Computed values

Crystal, Symmetry, System, Functional, Calculated band gap [eV]
Cs2Lu2Bi2S, I4/mmm, "+2.4% uniaxial strain along [100], other dimensions held", r2SCAN meta-GGA, 0.00